Simulation summary

wurtzite AlN (P63mc), Li on Al's site next to O on N's site, charge 0, spin 1/2, about Cs symmetry, nucleus: Al with 4 N at 1.87 to 1.91 Å, 1.89 Å from the atom with the most spin, mean of 2 alike
functional: HSE06
remark: the isotropic part lacks core polarization
smallest-magnitude principal component of A(²⁷Al): -24.7 MHz
intermediate-magnitude principal value of the ²⁷Al hyperfine tensor: -27.2 MHz
largest-magnitude principal component of A(²⁷Al): -28.1 MHz